r2SCAN+rVV10 with HSE06 band edges run on Fm-3m Pb(100) on I-42d SiO2(001) (remark: this method failed a lab check: a barrier's change between two metals on one substrate) finished: n-type SBH = 3.44 eV, p-type SBH = 4.39 eV